Simulation summary

Formula & System & Theory & Remark & Segregation energy from the same sort of site in bulk CuAl2 (negative if bound) (most stable site) [eV] \\
\hline
Co substituting for Cu at the (211) twin boundary in θ-CuAl2 & 1.36 solute atoms per nm² & r2SCAN meta-GGA & not checked against measurements; may include another fault beside the boundary & -0.32 \\